Relaxed structures from a DFT study of Co substituting for Al at the coincidence interface of Al-terminated θ-CuAl2(001) with Ta-terminated WC-type TaN(0001)

They can include metastable forms and reference structures, such as a clean host or a free molecule. Learned potentials proposed many of the starting structures, and made any amorphous part.

A slab (Al61CoCu31N45Ta60), relaxed in r2SCAN with the first 48 atoms held:
198
Lattice="6.0007 6.0007 0 -12.0015 6.0007 0 0 0 35.52" pbc="T T F"
N 1.68 2.054 13.746
N -9.531 5.256 13.701
N -1.928 5.659 13.749
N 5.671 6.046 13.747
N -4.745 6.469 13.737
N -7.523 7.259 13.728
N -5.535 9.249 13.729
N -1.137 2.862 13.8
N -3.934 3.651 13.75
N 3.668 4.057 13.757
N -6.737 4.447 13.77
N 0.883 4.844 13.791
N 2.879 6.842 13.792
N 0.071 7.654 13.776
N -2.721 8.462 13.771
Ta -2.366 4.076 15.233
Ta -5.137 4.861 15.187
Ta -7.973 5.676 15.172
Ta -0.339 6.023 15.22
Ta -10.721 6.429 15.155
Ta -3.154 6.846 15.186
Ta 1.687 8.048 15.224
Ta -8.712 8.436 15.191
Ta -3.969 9.682 15.174
Ta -6.727 10.421 15.196
Ta -1.525 1.22 15.271
Ta 0.488 3.234 15.269
Ta 2.478 5.23 15.32
Ta -5.948 7.657 15.251
Ta -1.124 8.832 15.311
Cu -6.841 4.748 17.242
Cu -3.059 8.53 17.239
Cu -9.945 7.494 17.337
Cu -5.804 11.642 17.342
Cu -2.603 2.602 17.419
Cu -0.912 4.29 17.423
Al -4.739 3.614 17.632
Al -9.335 5.018 17.601
Al -1.927 6.425 17.613
Al -4.758 6.456 17.589
Al 0.818 6.852 17.598
Al -8.035 9.699 17.561
Al -7.471 7.071 17.698
Al -5.394 9.16 17.7
Al -0.283 1.967 17.804
Al 1.44 4.119 17.8
Al 3.557 6.237 17.795
Al -1.16 8.836 18.72
Ta -1.534 1.257 6.513
Ta 0.467 3.257 6.513
Ta -2.331 4.054 6.514
Ta -5.13 4.853 6.507
Ta 2.467 5.257 6.514
Ta -7.932 5.655 6.5
Ta -0.331 6.055 6.515
Ta -10.735 6.458 6.503
Ta -3.13 6.854 6.507
Ta -5.932 7.655 6.5
Ta 1.669 8.055 6.515
Ta -8.735 8.458 6.504
Ta -1.129 8.854 6.508
Ta -3.931 9.655 6.5
Ta -6.734 10.458 6.504
N 1.665 2.059 7.98
N -1.133 2.856 7.989
N -3.932 3.654 7.987
N 3.665 4.059 7.981
N -6.732 4.454 7.979
N 0.868 4.856 7.99
N -9.534 5.257 7.973
N -1.931 5.655 7.987
N 5.665 6.059 7.98
N -4.732 6.455 7.978
N 2.867 6.856 7.99
N -7.534 7.258 7.973
N 0.069 7.655 7.988
N -2.731 8.455 7.979
N -5.534 9.258 7.973
Ta -1.528 1.251 9.416
Ta 0.472 3.252 9.415
Ta -2.326 4.05 9.414
Ta -5.126 4.849 9.405
Ta 2.473 5.251 9.417
Ta -7.927 5.65 9.396
Ta -0.326 6.05 9.416
Ta -10.729 6.452 9.399
Ta -3.126 6.85 9.405
Ta -5.927 7.65 9.397
Ta 1.674 8.05 9.416
Ta -8.729 8.452 9.401
Ta -1.125 8.849 9.409
Ta -3.927 9.65 9.396
Ta -6.729 10.452 9.401
N -9.531 5.253 10.846
N 1.667 2.058 10.859
N -1.131 2.853 10.879
N -3.93 3.651 10.87
N 3.667 4.057 10.863
N -6.73 4.449 10.861
N 0.871 4.853 10.88
N -1.928 5.653 10.87
N 5.666 6.056 10.86
N -4.731 6.454 10.858
N 2.871 6.853 10.88
N -7.53 7.255 10.851
N 0.07 7.653 10.875
N -2.726 8.454 10.861
N -5.532 9.254 10.851
Ta -1.529 1.252 12.337
Ta 0.471 3.251 12.336
Ta -2.327 4.05 12.325
Ta -5.129 4.849 12.31
Ta 2.473 5.251 12.34
Ta -7.926 5.649 12.295
Ta -0.324 6.051 12.329
Ta -10.731 6.454 12.293
Ta -3.126 6.853 12.31
Ta -5.928 7.651 12.303
Ta 1.673 8.048 12.329
Ta -8.728 8.453 12.305
Ta -1.126 8.85 12.333
Ta -3.925 9.65 12.295
Ta -6.73 10.452 12.305
Cu -3.797 1.974 19.337
Cu -9.138 8.394 19.301
Cu -6.71 10.838 19.294
Cu -6.24 5.253 19.442
Cu -0.323 5.478 19.374
Cu -3.542 7.954 19.481
Al -2.256 3.931 19.852
Al -10.593 6.286 19.872
Al -1.489 1.154 20.326
Al 0.551 3.186 20.358
Al -7.367 7.197 20.625
Al -5.446 9.153 20.637
Al -2.666 10.286 20.634
Al 3.43 4.28 20.668
Al 1.563 6.128 20.746
Al -5.51 3.153 20.761
Al -4.206 5.912 20.795
Al -1.478 7.228 20.833
Cu -9.489 8.075 21.604
Cu -6.383 11.262 21.616
Cu -3.413 2.246 21.676
Cu -0.538 5.129 21.748
Cu -6.494 5.171 21.804
Cu -3.516 8.154 21.912
Al 0.471 1.29 22.777
Al 1.587 4.209 22.807
Al 3.505 6.192 22.842
Al -7.362 9.149 22.811
Al -1.492 3.199 22.984
Al -8.553 6.047 22.951
Al 0.423 7.211 23.015
Al -1.517 9.115 23.041
Al -4.411 4.252 23.063
Al -5.509 7.187 23.06
Al -4.482 10.17 23.075
Al -2.567 6.123 23.179
Cu -9.405 8.158 23.992
Cu -6.51 11.345 24.033
Cu -3.509 2.18 24.063
Cu -6.493 5.111 24.196
Cu -0.484 5.152 24.22
Cu -3.574 8.149 24.493
Cu -5.96 9.149 24.906
Al 0.637 3.072 25.006
Al 3.504 4.261 25.068
Al -10.402 6.183 25.111
Al -1.441 1.403 25.181
Al -7.414 7.175 25.217
Al -5.549 3.056 25.274
Al 1.592 6.098 25.255
Cu -2.651 4.256 25.43
Al -2.449 10.185 25.394
Al -4.512 6.013 25.539
Al -1.453 7.093 25.465
Cu -3.485 2.076 26.449
Cu 5.615 5.634 26.522
Cu -9.388 8.136 26.548
Al -0.45 4.749 26.717
Cu -4.599 10.038 26.747
Cu -6.51 5.028 26.76
Co -5.78 7.686 26.888
Al -3.445 8.012 27.169
Al -7.173 9.5 27.336
Al 0.136 2.099 27.401
Al 2.081 4.3 27.432
Al -4.412 3.946 27.579
Al -0.81 8.502 27.707
Al 3.736 6.385 27.754
Al -10.28 6.182 27.871
Al 1.022 6.717 27.875
Al -7.691 6.899 27.941
Al -2.447 5.717 28.003
Al -8.519 4.347 28.16
Al -2.043 3.116 28.264
Al -5.014 6.275 28.504

A slab (Al62Cu31N45Ta60), relaxed in r2SCAN with the first 48 atoms held:
198
Lattice="6.0007 6.0007 0 -12.0015 6.0007 0 0 0 35.52" pbc="T T F"
N 1.68 2.054 13.746
N -9.531 5.256 13.701
N -1.928 5.659 13.749
N 5.671 6.046 13.747
N -4.745 6.469 13.737
N -7.523 7.259 13.728
N -5.535 9.249 13.729
N -1.137 2.862 13.8
N -3.934 3.651 13.75
N 3.668 4.057 13.757
N -6.737 4.447 13.77
N 0.883 4.844 13.791
N 2.879 6.842 13.792
N 0.071 7.654 13.776
N -2.721 8.462 13.771
Ta -2.366 4.076 15.233
Ta -5.137 4.861 15.187
Ta -7.973 5.676 15.172
Ta -0.339 6.023 15.22
Ta -10.721 6.429 15.155
Ta -3.154 6.846 15.186
Ta 1.687 8.048 15.224
Ta -8.712 8.436 15.191
Ta -3.969 9.682 15.174
Ta -6.727 10.421 15.196
Ta -1.525 1.22 15.271
Ta 0.488 3.234 15.269
Ta 2.478 5.23 15.32
Ta -5.948 7.657 15.251
Ta -1.124 8.832 15.311
Cu -6.841 4.748 17.242
Cu -3.059 8.53 17.239
Cu -9.945 7.494 17.337
Cu -5.804 11.642 17.342
Cu -2.603 2.602 17.419
Cu -0.912 4.29 17.423
Al -4.739 3.614 17.632
Al -9.335 5.018 17.601
Al -1.927 6.425 17.613
Al -4.758 6.456 17.589
Al 0.818 6.852 17.598
Al -8.035 9.699 17.561
Al -7.471 7.071 17.698
Al -5.394 9.16 17.7
Al -0.283 1.967 17.804
Al 1.44 4.119 17.8
Al 3.557 6.237 17.795
Al -1.16 8.836 18.72
Ta -1.534 1.257 6.514
Ta 0.467 3.257 6.513
Ta -2.331 4.054 6.514
Ta -5.13 4.853 6.507
Ta 2.467 5.257 6.514
Ta -7.932 5.655 6.5
Ta -0.33 6.055 6.515
Ta -10.735 6.457 6.503
Ta -3.13 6.854 6.507
Ta -5.932 7.655 6.5
Ta 1.669 8.055 6.515
Ta -8.734 8.458 6.504
Ta -1.129 8.854 6.508
Ta -3.931 9.655 6.5
Ta -6.734 10.458 6.504
N 1.665 2.059 7.98
N -1.133 2.856 7.989
N -3.932 3.654 7.987
N 3.665 4.058 7.981
N -6.732 4.454 7.979
N 0.868 4.856 7.99
N -9.534 5.257 7.973
N -1.931 5.655 7.987
N 5.665 6.058 7.98
N -4.732 6.455 7.978
N 2.867 6.856 7.99
N -7.534 7.257 7.973
N 0.069 7.655 7.988
N -2.731 8.455 7.979
N -5.534 9.258 7.973
Ta -1.528 1.251 9.416
Ta 0.472 3.252 9.416
Ta -2.326 4.049 9.414
Ta -5.126 4.849 9.405
Ta 2.473 5.251 9.417
Ta -7.927 5.65 9.396
Ta -0.326 6.05 9.416
Ta -10.729 6.452 9.399
Ta -3.126 6.85 9.405
Ta -5.927 7.65 9.397
Ta 1.674 8.05 9.416
Ta -8.729 8.452 9.401
Ta -1.125 8.849 9.409
Ta -3.927 9.65 9.396
Ta -6.729 10.452 9.401
N -9.531 5.253 10.846
N 1.668 2.058 10.859
N -1.131 2.853 10.879
N -3.93 3.651 10.87
N 3.667 4.057 10.863
N -6.73 4.449 10.861
N 0.871 4.853 10.88
N -1.928 5.653 10.87
N 5.666 6.056 10.86
N -4.731 6.454 10.858
N 2.87 6.853 10.88
N -7.53 7.255 10.851
N 0.07 7.653 10.875
N -2.726 8.454 10.861
N -5.531 9.254 10.851
Ta -1.529 1.252 12.337
Ta 0.471 3.251 12.336
Ta -2.327 4.05 12.325
Ta -5.129 4.849 12.311
Ta 2.473 5.251 12.34
Ta -7.926 5.649 12.295
Ta -0.324 6.051 12.329
Ta -10.73 6.453 12.293
Ta -3.126 6.853 12.31
Ta -5.928 7.652 12.303
Ta 1.672 8.048 12.33
Ta -8.728 8.453 12.305
Ta -1.126 8.851 12.333
Ta -3.925 9.65 12.295
Ta -6.73 10.452 12.306
Cu -3.764 1.935 19.349
Cu -9.166 8.404 19.331
Cu -6.723 10.827 19.317
Cu -6.293 5.277 19.426
Cu -0.314 5.448 19.383
Cu -3.538 8.037 19.463
Al -2.267 3.922 19.837
Al -10.621 6.295 19.887
Al -1.477 1.13 20.372
Al 0.553 3.183 20.408
Al -8.661 4.332 20.619
Al -7.396 7.218 20.642
Al -5.464 3.167 20.701
Al 3.43 4.251 20.742
Al -4.248 5.999 20.672
Al -5.461 9.146 20.67
Al 1.56 6.094 20.777
Al -1.436 7.232 20.768
Cu -3.4 2.191 21.71
Cu -9.512 8.057 21.674
Cu -6.387 11.229 21.658
Cu -0.526 5.118 21.78
Cu -6.458 5.203 21.775
Cu -3.487 8.189 21.878
Al 0.425 1.262 22.86
Al 1.516 4.15 22.948
Al -4.303 4.217 22.87
Al 3.497 6.102 22.9
Al -7.442 9.132 22.906
Al -1.433 9.133 22.939
Al -1.47 3.152 23.02
Al -8.558 6.04 22.98
Al -2.487 6.174 22.964
Al 0.468 7.164 23.042
Al -5.5 7.253 23.051
Al -4.487 10.112 23.134
Cu -3.477 2.057 24.13
Cu -6.366 5.183 24.14
Cu -9.526 8.121 24.106
Cu -6.518 11.256 24.087
Cu -0.55 5.187 24.318
Cu -3.591 8.112 24.546
Cu -6.02 9.073 25.022
Al -5.37 3.17 25.138
Al -3.902 5.637 25.084
Al 0.432 3.088 25.226
Al 3.486 4.141 25.242
Al -10.427 6.082 25.163
Al -1.483 1.185 25.306
Al -8.262 4.183 25.282
Al -7.544 7.096 25.317
Al -1.353 7.352 25.26
Al 1.527 6.007 25.445
Cu -2.216 3.689 25.555
Al -5.196 7.414 26.637
Cu -4.236 9.711 26.609
Cu -6.294 11.27 26.64
Cu -3.657 1.95 26.723
Cu -6.256 5.076 26.653
Cu -9.412 7.959 26.723
Al -0.913 5.282 26.962
Al -3.932 4.339 27.339
Al 0.176 1.641 27.53
Al 1.686 4.066 27.471
Al -0.127 8.452 27.5
Al -7.253 9.208 27.459
Al 3.628 5.981 27.61
Al -2.746 7.375 27.709
Al -10.062 5.793 27.858
Al -2.144 10.047 27.996
Al -1.885 2.97 28.226
Al -7.47 6.702 28.169
Al 1.145 6.407 28.428
Al -4.951 6.135 29.019
Al -2.415 5.308 29.395

A slab (Al61CoCu31N45Ta60), relaxed in r2SCAN with the first 48 atoms held:
198
Lattice="6.0007 6.0007 0 -12.0015 6.0007 0 0 0 35.52" pbc="T T F"
N 1.68 2.054 13.746
N -9.531 5.256 13.701
N -1.928 5.659 13.749
N 5.671 6.046 13.747
N -4.745 6.469 13.737
N -7.523 7.259 13.728
N -5.535 9.249 13.729
N -1.137 2.862 13.8
N -3.934 3.651 13.75
N 3.668 4.057 13.757
N -6.737 4.447 13.77
N 0.883 4.844 13.791
N 2.879 6.842 13.792
N 0.071 7.654 13.776
N -2.721 8.462 13.771
Ta -2.366 4.076 15.233
Ta -5.137 4.861 15.187
Ta -7.973 5.676 15.172
Ta -0.339 6.023 15.22
Ta -10.721 6.429 15.155
Ta -3.154 6.846 15.186
Ta 1.687 8.048 15.224
Ta -8.712 8.436 15.191
Ta -3.969 9.682 15.174
Ta -6.727 10.421 15.196
Ta -1.525 1.22 15.271
Ta 0.488 3.234 15.269
Ta 2.478 5.23 15.32
Ta -5.948 7.657 15.251
Ta -1.124 8.832 15.311
Cu -6.841 4.748 17.242
Cu -3.059 8.53 17.239
Cu -9.945 7.494 17.337
Cu -5.804 11.642 17.342
Cu -2.603 2.602 17.419
Cu -0.912 4.29 17.423
Al -4.739 3.614 17.632
Al -9.335 5.018 17.601
Al -1.927 6.425 17.613
Al -4.758 6.456 17.589
Al 0.818 6.852 17.598
Al -8.035 9.699 17.561
Al -7.471 7.071 17.698
Al -5.394 9.16 17.7
Al -0.283 1.967 17.804
Al 1.44 4.119 17.8
Al 3.557 6.237 17.795
Al -1.16 8.836 18.72
Ta -1.534 1.257 6.513
Ta 0.467 3.257 6.513
Ta -2.331 4.054 6.514
Ta -5.13 4.853 6.507
Ta 2.467 5.257 6.514
Ta -7.932 5.655 6.5
Ta -0.331 6.055 6.515
Ta -10.735 6.458 6.503
Ta -3.13 6.854 6.507
Ta -5.932 7.655 6.5
Ta 1.669 8.055 6.515
Ta -8.734 8.458 6.504
Ta -1.129 8.854 6.508
Ta -3.931 9.655 6.5
Ta -6.734 10.458 6.504
N 1.665 2.059 7.98
N -1.133 2.856 7.989
N -3.932 3.654 7.987
N 3.665 4.059 7.981
N -6.732 4.454 7.979
N 0.868 4.856 7.99
N -9.534 5.257 7.973
N -1.931 5.655 7.987
N 5.665 6.059 7.98
N -4.732 6.455 7.978
N 2.868 6.856 7.99
N -7.534 7.258 7.973
N 0.069 7.655 7.988
N -2.731 8.455 7.979
N -5.534 9.258 7.973
Ta -1.528 1.251 9.416
Ta 0.472 3.252 9.416
Ta -2.326 4.05 9.414
Ta -5.126 4.849 9.405
Ta 2.473 5.251 9.417
Ta -7.927 5.65 9.396
Ta -0.326 6.05 9.416
Ta -10.729 6.452 9.399
Ta -3.126 6.85 9.405
Ta -5.927 7.651 9.397
Ta 1.674 8.05 9.416
Ta -8.729 8.453 9.401
Ta -1.125 8.849 9.409
Ta -3.926 9.65 9.396
Ta -6.729 10.452 9.401
N -9.531 5.253 10.846
N 1.668 2.058 10.859
N -1.13 2.853 10.879
N -3.93 3.651 10.87
N 3.667 4.057 10.863
N -6.73 4.449 10.861
N 0.871 4.853 10.88
N -1.928 5.653 10.87
N 5.666 6.056 10.86
N -4.731 6.454 10.858
N 2.871 6.853 10.88
N -7.53 7.255 10.851
N 0.071 7.653 10.875
N -2.726 8.454 10.861
N -5.532 9.254 10.851
Ta -1.528 1.252 12.337
Ta 0.471 3.251 12.337
Ta -2.327 4.05 12.325
Ta -5.129 4.849 12.31
Ta 2.473 5.251 12.34
Ta -7.926 5.649 12.295
Ta -0.324 6.051 12.329
Ta -10.731 6.453 12.293
Ta -3.126 6.853 12.31
Ta -5.928 7.652 12.303
Ta 1.673 8.048 12.329
Ta -8.728 8.454 12.305
Ta -1.126 8.85 12.333
Ta -3.925 9.65 12.295
Ta -6.73 10.452 12.306
Cu -3.777 1.97 19.349
Cu -9.131 8.396 19.31
Cu -6.731 10.835 19.306
Cu -0.332 5.466 19.359
Cu -6.334 5.252 19.458
Cu -3.552 8.015 19.47
Al -2.288 3.946 19.865
Al -10.627 6.29 19.887
Al -1.513 1.14 20.384
Al 0.527 3.175 20.375
Al -2.68 10.314 20.646
Al -5.537 3.122 20.731
Al 3.386 4.29 20.697
Al -4.276 5.986 20.695
Al 1.528 6.12 20.744
Al -7.382 7.201 20.672
Al -5.462 9.15 20.656
Al -1.487 7.214 20.778
Cu -9.527 8.07 21.609
Cu -6.434 11.219 21.639
Cu -3.463 2.183 21.723
Cu -0.573 5.122 21.711
Cu -6.512 5.162 21.842
Cu -3.511 8.159 21.887
Al 0.417 1.269 22.745
Al -4.401 4.224 22.842
Al -7.436 9.155 22.844
Al -1.462 3.159 22.931
Al 1.502 4.17 22.87
Al 3.454 6.138 22.919
Al -8.582 6.06 22.959
Al -2.564 6.118 23.048
Al -5.555 7.232 23.041
Al 0.451 7.173 23.023
Al -1.486 9.086 23.015
Al -4.508 10.14 23.106
Cu -9.481 8.187 24.003
Cu -3.488 2.256 24.117
Cu -6.517 11.277 24.06
Cu -6.392 5.084 24.229
Cu -0.488 5.145 24.159
Cu -3.552 8.146 24.416
Cu -6.026 8.98 24.973
Al -10.48 6.297 25.065
Al -1.345 1.322 25.206
Al 3.55 4.141 25.209
Al -8.553 4.279 25.304
Al 1.597 6.015 25.33
Al -7.627 7.041 25.328
Al 0.754 3.3 25.367
Al -4.164 4.469 25.471
Al -0.091 8.518 25.459
Al -2.048 6.461 25.658
Cu -1.808 3.749 25.754
Al -4.982 6.99 26.177
Cu -3.63 2.13 26.442
Cu -6.132 11.189 26.519
Cu -6.382 4.969 26.622
Cu -9.411 8.02 26.753
Cu -4.383 9.324 26.857
Co 2.108 4.486 27.11
Al -7.21 9.18 27.421
Al 0.209 1.68 27.509
Al -0.219 4.527 27.614
Al -9.969 5.652 27.63
Al 3.879 5.975 27.558
Al -2.846 5.092 27.892
Al -2.066 9.765 27.951
Al -5.103 3.229 28.109
Al -7.627 6.677 28.143
Al -1.069 7.214 28.063
Al 1.462 6.539 28.157
Al -2.14 2.615 28.344
Al -3.646 7.61 28.477
Al -5.375 5.687 28.952

A slab (Al61CoCu31N45Ta60), relaxed in r2SCAN with the first 48 atoms held:
198
Lattice="6.0007 6.0007 0 -12.0015 6.0007 0 0 0 35.52" pbc="T T F"
N 1.68 2.054 13.746
N -9.531 5.256 13.701
N -1.928 5.659 13.749
N 5.671 6.046 13.747
N -4.745 6.469 13.737
N -7.523 7.259 13.728
N -5.535 9.249 13.729
N -1.137 2.862 13.8
N -3.934 3.651 13.75
N 3.668 4.057 13.757
N -6.737 4.447 13.77
N 0.883 4.844 13.791
N 2.879 6.842 13.792
N 0.071 7.654 13.776
N -2.721 8.462 13.771
Ta -2.366 4.076 15.233
Ta -5.137 4.861 15.187
Ta -7.973 5.676 15.172
Ta -0.339 6.023 15.22
Ta -10.721 6.429 15.155
Ta -3.154 6.846 15.186
Ta 1.687 8.048 15.224
Ta -8.712 8.436 15.191
Ta -3.969 9.682 15.174
Ta -6.727 10.421 15.196
Ta -1.525 1.22 15.271
Ta 0.488 3.234 15.269
Ta 2.478 5.23 15.32
Ta -5.948 7.657 15.251
Ta -1.124 8.832 15.311
Cu -6.841 4.748 17.242
Cu -3.059 8.53 17.239
Cu -9.945 7.494 17.337
Cu -5.804 11.642 17.342
Cu -2.603 2.602 17.419
Cu -0.912 4.29 17.423
Al -4.739 3.614 17.632
Al -9.335 5.018 17.601
Al -1.927 6.425 17.613
Al -4.758 6.456 17.589
Al 0.818 6.852 17.598
Al -8.035 9.699 17.561
Al -7.471 7.071 17.698
Al -5.394 9.16 17.7
Al -0.283 1.967 17.804
Al 1.44 4.119 17.8
Al 3.557 6.237 17.795
Al -1.16 8.836 18.72
Ta -1.534 1.257 6.514
Ta 0.467 3.257 6.513
Ta -2.331 4.055 6.514
Ta -5.13 4.853 6.507
Ta 2.467 5.257 6.514
Ta -7.932 5.655 6.5
Ta -0.331 6.055 6.515
Ta -10.735 6.458 6.503
Ta -3.13 6.854 6.507
Ta -5.932 7.655 6.5
Ta 1.669 8.055 6.515
Ta -8.734 8.458 6.504
Ta -1.129 8.854 6.508
Ta -3.931 9.655 6.5
Ta -6.734 10.458 6.504
N 1.665 2.059 7.98
N -1.133 2.856 7.989
N -3.932 3.654 7.987
N 3.665 4.059 7.981
N -6.732 4.454 7.979
N 0.867 4.857 7.99
N -9.534 5.257 7.973
N -1.931 5.655 7.987
N 5.665 6.059 7.98
N -4.732 6.455 7.978
N 2.867 6.857 7.99
N -7.534 7.258 7.973
N 0.069 7.655 7.988
N -2.731 8.455 7.979
N -5.534 9.258 7.973
Ta -1.528 1.251 9.416
Ta 0.472 3.252 9.416
Ta -2.326 4.05 9.414
Ta -5.126 4.849 9.405
Ta 2.473 5.252 9.417
Ta -7.927 5.65 9.396
Ta -0.326 6.05 9.416
Ta -10.729 6.452 9.399
Ta -3.126 6.85 9.405
Ta -5.927 7.651 9.397
Ta 1.674 8.05 9.416
Ta -8.729 8.453 9.401
Ta -1.125 8.849 9.409
Ta -3.927 9.65 9.396
Ta -6.729 10.452 9.401
N -9.531 5.253 10.846
N 1.668 2.058 10.859
N -1.131 2.853 10.879
N -3.93 3.651 10.87
N 3.667 4.057 10.863
N -6.73 4.449 10.861
N 0.871 4.853 10.88
N -1.928 5.653 10.87
N 5.666 6.056 10.86
N -4.731 6.454 10.858
N 2.87 6.853 10.88
N -7.53 7.255 10.851
N 0.07 7.654 10.875
N -2.726 8.454 10.861
N -5.532 9.254 10.851
Ta -1.528 1.252 12.337
Ta 0.471 3.252 12.337
Ta -2.327 4.05 12.325
Ta -5.129 4.849 12.31
Ta 2.473 5.251 12.34
Ta -7.926 5.649 12.295
Ta -0.324 6.051 12.329
Ta -10.731 6.454 12.293
Ta -3.126 6.853 12.311
Ta -5.928 7.652 12.303
Ta 1.673 8.048 12.33
Ta -8.728 8.454 12.305
Ta -1.126 8.851 12.333
Ta -3.925 9.65 12.295
Ta -6.73 10.452 12.305
Cu -0.289 5.443 19.349
Cu -9.141 8.387 19.331
Cu -6.734 10.835 19.305
Cu -3.783 1.971 19.355
Cu -3.563 7.918 19.417
Cu -6.328 5.224 19.472
Al -2.279 3.943 19.886
Al -10.634 6.3 19.852
Al -1.52 1.139 20.378
Al 0.552 3.156 20.369
Al -8.667 4.347 20.63
Al -5.474 9.126 20.609
Al 3.429 4.251 20.737
Al -4.252 5.877 20.696
Al -7.384 7.186 20.678
Al -1.454 7.165 20.742
Al -5.509 3.136 20.774
Al 1.558 6.105 20.755
Cu -6.393 11.232 21.63
Cu -3.467 2.183 21.75
Cu -0.539 5.074 21.705
Cu -9.512 8.075 21.666
Cu -3.489 8.149 21.755
Cu -6.471 5.164 21.871
Al 0.438 1.264 22.829
Al 1.521 4.164 22.905
Al 3.461 6.154 22.893
Al -7.38 9.123 22.925
Al -1.512 3.122 22.99
Al -8.511 6.11 23.037
Al -2.574 6.054 22.959
Al -5.514 7.189 23.009
Al 0.458 7.195 23.025
Al -1.446 9.12 22.968
Al -4.468 10.2 22.987
Al -4.485 4.16 23.114
Cu -6.515 11.242 24.02
Cu -9.486 8.172 24.073
Cu -3.52 8.167 24.118
Cu -0.454 5.134 24.156
Cu -3.554 2.133 24.252
Cu -6.485 5.14 24.342
Cu -2.679 4.417 24.9
Al -1.472 7.255 25.13
Al -1.515 1.179 25.23
Al 3.458 4.223 25.163
Al -10.488 6.162 25.203
Cu -5.622 9.171 25.157
Al -2.648 10.258 25.207
Al 0.439 3.038 25.25
Al -7.305 7.342 25.326
Al 1.413 6.134 25.447
Al -4.387 6.186 25.422
Al -5.506 3.126 25.62
Cu -9.404 8.164 26.528
Cu -3.401 8.247 26.51
Cu -6.499 11.238 26.457
Al -0.862 5.106 26.696
Cu -6.293 5.34 26.837
Cu -3.639 1.891 26.915
Al -3.407 4.302 27.224
Co -0.566 7.469 27.276
Al -8.593 6.051 27.446
Al -4.536 10.199 27.394
Al -1.303 2.557 27.503
Al 3.404 5.71 27.475
Al -7.334 9.179 27.482
Al 0.78 0.943 27.701
Al -5.397 7.514 27.733
Al -1.699 9.509 27.675
Al 1.259 3.693 27.801
Al -2.636 6.662 28.148
Al 1.003 6.203 28.404
Al -5.252 2.961 28.588
Al -4.851 5.41 29.173
